Computed values

## cubic Ag2O(100)/rhombohedral KLaTe2(10-14) heterostructure
r2SCAN+rVV10 with HSE06 band edges results
valence offset (film less substrate): -0.69 eV
conduction offset (film less substrate): -1.62 eV